At the r2SCAN meta-GGA level, Ga5RuU in P4/mmm, no. 123 shows an enthalpy of formation of -0.44 eV atom⁻¹.
According to r2SCAN meta-GGA, LaBiIrO6 in P-1 has an enthalpy of formation of -1.75 eV atom⁻¹.
At the r2SCAN meta-GGA level, GdRhPb2 in Cmcm shows a V/N of 23.8 Å3/atom.
At the r2SCAN meta-GGA level, CuAgRbF5 in C2/c, no. 15 shows a V/N of 15.3 Å3/atom.
According to r2SCAN meta-GGA, HfLu2H2O4 in P-3m1, no. 164 has a V/N of 11.4 Å3/atom.
According to HSE06 hybrid DFT, Cs3NaAu4 in Pmmn has a calculated Eg of 0.76 eV.
According to r2SCAN meta-GGA, SrAlO4B in Pnma, no. 62 has a net spin moment of 0.00 μB per atom.
At the r²SCAN+U level, TiCaLi2O4 in Pmn21, no. 31 shows a V/N of 11.8 Å3/atom.